Within LC-ωPBE-D3(BJ)/SMD//B3LYP-D4, HF2⁻-mediated Al–O bond scission in the Al2O3 model cluster Al(OH)F(H2O)-OAl(OH)2(H2O) in water (microsolvated by 3 extra waters, 1 mol/L etchant, metal binds the entering ligand first) (remark: this method missed its lab check; includes the metal's uptake of water; the metal may hold too few waters; forms with a further bridge, which can be much lower, were left out) is found to have a Gibbs free energy of the reactant complex relative to the separated reactants at 25 °C of -24.3 kJ mol⁻¹ and a ΔG_TS1 relative to the sum of the isolated reactants (Al–F bond making, T = 25 °C) of 2.6 kJ mol⁻¹. Within r2SCAN on r2SCAN+rVV10 geometries, a Si atom (in C4H12NSi; bonded to 2 H and N, and to O of the surface) of the adsorbed product of the step O-H* + SiH2(NEt2)2 → O-SiH2(NEt2)* + HNEt2 on hydroxylated wurtzite-phase ZnO(10-10) carrying 3.0 terminal and 3.0 bridging OH with 3.0 co-adsorbed H2O per nm² (adsorbate coverage of 0.75 per nm²) (remark: the product may have lower forms) is found to have a Bader atomic charge q(Si) in the electronic ground state of 2.89 e, a final-state Bader charge of Si, including the core-hole charge of 2.50 e and a Bader electrons gained by the adsorbate upon core-hole creation (overestimates the charge transfer) of 0.27.